Formula	Symmetry	System	Functional	Remark	Work function Φ [eV]
Ta6W5Mo	Immm	(010) surface, 13.6 Å film	r2SCAN	-	4.8
ZrTi3Nb3	-	(001) film, about 15 Å thick (on the ordered crystal's own axes)	r2SCAN	-	3.3
Ag2Cu3	P4/mmm	(101) surface, 8.3 Å film	r2SCAN	-	4.3
Nb2AsP	Imm2	(010) surface, 5.1 Å film	PBEsol	-	4.6
Au4Si	C2221, no. 20	(100) face, 11.7 Å film	HSE06	-	4.8
ScNbGe	-	(001)-oriented film, about 7 Å thick (on the ordered crystal's own axes), with As for the outermost Sc	HISS+SOC	doubtful	4.6
Ir4CuAl5	P4/mmm, no. 123	(110) face, 8.4 Å film	vdW-DF-C09	-	5.0
Ni2SnAs	Pmmn, no. 59	(001) face, 6.5 Å film	r²SCAN+rVV10	-	4.0